When RbLiZrF6 (P312) is calculated with LDA, the directional harmonic mean hole mass ⟨1/mh*⟩⁻¹ is 3.423 m_e.
We ran HSEsol on cubic HfRuCoAl (F-43m) and found that its polycrystalline longitudinal sound velocity is 6.081 km s⁻¹, its transverse wave speed cT in a polycrystalline solid is 3.570 km s⁻¹ and its ΘD (elastic) is 489.9 K.
When LaLuAg2Cu2Zn6 (Imm2) (-1.6% biaxial strain in the (010) plane) is calculated with HSE06, the density of states N(E) averaged over approximately EF ± 0.4 eV is 0.376 states/eV per atom, the energy difference ΔE with respect to the unstrained lattice is 4.666 meV/atom and the mean in-plane normal stress in the tension-positive convention is -2.723 GPa.
When tetragonal MgZn2S2Se (I-4m2) is calculated with PBEsol, the softest optical mode frequency at q = 0 (negative if unstable) is 66.82 cm^-1, the directionally averaged lattice thermal conductivity κL at 300 K is 12.25 W/(m K), the 300 K lattice thermal conductivity (LTC) transverse to the c axis is 13.62 W/(m K) and the direction-averaged lattice contribution to the thermal conductivity at 300 K with every element isotopically pure is 12.64 W/(m K).
We ran BLYP on monoclinic AuGeAs2 (C2/m) and found that its theoretical bandgap energy is 0.0 eV.
We ran vdW-DF3-opt2 on CsKH2 (R3m) and found that its heat of formation is -0.3 eV/atom.
We ran PBEsol on monoclinic Sc2Ti2O7 (C2/m) and found that its mean atomic volume is 13 A^3/atom.
When cubic V3Zn (Pm-3n) is calculated with vdW-DF3-opt2, the heat of formation is 0.0 eV/atom.
We ran PBEsol on Na2PdF3Br (Amm2) (remark: without LO-TO splitting) and found that its highest phonon wavenumber at q = 0 (without LO–TO splitting) is 521 cm^-1.
When orthorhombic La2Pd2O3N (Fmmm) is calculated with PBEsol, the bulk modulus B0 is 158 GPa.
We ran r²SCAN+D3(BJ) on rhombohedral RaSnF6 (R-3) and found that its electron effective mass m* is 0.56 m_e.
When trigonal CdZn2Te3 (P31m) is calculated with HSEsol, the theoretical bandgap energy is 1.7 eV.
When tetragonal RuIrGeSi (P4mm) is calculated with r²SCAN, the mean atomic volume is 13 A^3/atom.
When RhSn2 (Fm-3m) is calculated with PET-OMAD-S (machine-learned potential), the bulk modulus B0 is 101 GPa.
We ran optB88-vdW on hexagonal V4GaC2P (P-6m2) and found that its density of states N(E) averaged over approximately EF ± 0.2 eV is 0.558 states/eV per atom.
When rhombohedral LaHfN2 (R-3m) is calculated with PET-OMAD-S (machine-learned potential), the heat of formation is -1.6 eV/atom.
We ran r²SCAN+D3(BJ) on rhombohedral Al4Te2SeS (R3m) and found that its directional harmonic mean hole mass ⟨1/mh*⟩⁻¹ is 0.482 m_e.
When trigonal SrSn2Te3 (P-3m1) is calculated with HSE06, the C13 is 30.43 GPa, the C33 is 63.61 GPa, the C44 is 38.00 GPa, the Poisson's ratio (Voigt–Reuss–Hill average) is 0.242, the polycrystalline longitudinal sound velocity is 3.593 km s⁻¹ and the transverse wave speed cT in a polycrystalline solid is 2.096 km s⁻¹.
We ran PBEsol on tetragonal ordered Mg0.5Cd0.5S (I-42d) and found that its theoretical bandgap energy is 2.1 eV.
We ran PBEsol on cubic Ba2AuCu (Fm-3m) (remark: without LO-TO splitting) and found that its highest phonon wavenumber at q = 0 (without LO–TO splitting) is 90 cm^-1.
When SrAg2Zn (R-3m) is calculated with r²SCAN, the heat of formation is -0.2 eV/atom.
We ran r²SCAN on monoclinic SrTiF5 (C2/c) (P = 4.5 GPa) and found that its largest atomic spin magnetic moment is 0.745 μ_B.
When rhombohedral Mg3BeS4 (R-3m) is calculated with PBEsol, the C33 is 174.6 GPa, the C44 is 54.01 GPa, the Poisson's ratio (Voigt–Reuss–Hill average) is 0.288, the polycrystalline longitudinal sound velocity is 7.210 km s⁻¹, the transverse wave speed cT in a polycrystalline solid is 3.935 km s⁻¹ and the ΘD (elastic) is 518.3 K.
When RuCo2NiSi8 (P4/mmm) (+3% biaxial strain in the (001) plane) is calculated with PBEsol, the phonon contribution to the basal-plane electrical resistivity at 300 K is 36.95 μΩ cm, the c-axis resistivity due to electron-phonon scattering at 300 K is 44.37 μΩ cm, the λep is 0.950 and the mean free path of electrons at 300 K is 3.632 nm.